According to a collision-limit estimate on r²SCAN-D4//PBE0-D3(BJ), the gas-phase reaction ReO3Et → ReO3 + Et (remark: not checked against measurements) has a log10 of the upper limit to the high-pressure-limit rate constant (s⁻¹) at 200 °C of -15.0, a log10 of the upper limit to the high-pressure-limit rate constant (s⁻¹) at 300 °C of -8.9 and a log10 of the upper limit to the high-pressure-limit rate constant (s⁻¹) at 400 °C of -4.7.